According to r2SCAN+rVV10 on rescaled r2SCAN geometries, the bound I–vacancy pair, with the vacancy on the Ta site, in TaC (tantalum(IV) carbide) [#225] (I coordinated by 6 C, vacancy formation energy included, I from HI releasing H2, removed Ta referenced to elemental Ta) (remark: not checked against measurements) has a solution energy E_sol excluding zero-point energy of 10.14 eV and a ΔE_sol (with r2SCAN ZPE correction) of 10.16 eV.

At the optB86b-vdW on r2SCAN geometries level, the Ir(C) defect in HfC (hafnium(IV) carbide) [#225] (remark: not checked against measurements) shows a dissolution energy of Ir with bulk Ir and diamond as reference states of 5.51 eV.

At the r²SCAN level, the P(i) defect in AuAl2 (gold dialuminide) [#225] (ground-state site, P displaces host Au from its site, 8-fold Al coordination, ejected Au off the lattice, P from gaseous P2) (remark: not checked against measurements; the lowest interstitial has a host atom off its site, which may take a high barrier to reach; in the undisturbed crystal it would dissolve less, bind to vacancies more strongly and perhaps move faster) shows a solution energy E_sol excluding zero-point energy of 0.78 eV and a solution energy E_sol including zero-point energy of 0.79 eV.

According to RPBE on r2SCAN geometries, interstitial V in MoN [Pnma] (remark: not checked against measurements; the perfect host can distort, which makes this less sure) has a dissolution energy of V, referenced to bulk V of 4.60 eV.